Computed values

P at the Σ5 (310)[001] symmetric tilt grain boundary in bcc Mo, substituting on the most open Mo site, one solute atom per 0.78 nm² by DFT (r2SCAN) (remark: this method missed its lab check) → segregation energy relative to a substitutional site in bulk Mo (negative = favorable segregation) -0.95 eV